First-principles data

DFT-HSE06 run on Mg2CdSe2Te (space group Cmc21, #36), uniaxially strained by -3% along [100] finished: computed smallest direct gap = 2.675 eV
r2SCANh run on CdHgBe4S6 (space group P3m1, #156) finished: computed smallest direct gap = 1.478 eV
HSE12 run on ordered Cd0.75Hg0.25Te (space group R3m, #160), P = 1 GPa finished: computed smallest direct gap = 1.260 eV [observed: Cd0.75Hg0.25Te (alloy, F-43m): optical gap 1.15 eV (film, electrodeposited as x = 0.72, annealed at 300 C with Hg loss, optical absorption)]
DFT-r2SCAN run on Sr2BiCl (space group R-3m, #166) finished: computed smallest direct gap = 0.969 eV